{"compound": "H-free amorphous silicon oxycarbide (9% C) with one extra Co atom", "system": "charge state q = +2, electron chemical potential at midgap, average over the cells' most stable sites", "method": "DD-PBE0 on r2SCAN geometries", "remark": "not checked against measurements; the glass is a bond-switching model", "E_sol vs. isolated Co atom [eV]": -0.95}